Calculated properties

compound; symmetry; theory; remark; magnetic moment [μB/atom]
VO2F; P31; r2SCAN+U; -; 0.00
Mn2FeCl6; No. 113; r2SCAN+U; the magnetic order is undecided; 0.00